Simulation summary

At the HISS level, the Si-substituted Al dangling bond (three N back-bonds) near the Si3N4/polar Al0.25Ga0.75N interface (cation-polar (0001) Al0.25Ga0.75N/Si3N4 interface #1, site 0.7 Å into Al0.25Ga0.75N) (remark: one site in one model; the defect moves or rebonds away from this site; a hybrid's energy for a metal is a doubtful reference; not checked against measurements) shows a passivation reaction energy (negative if exothermic) exchanging atoms with Si and fcc Al (Fermi level at mid-gap of Al0.25Ga0.75N) of 1.31 eV.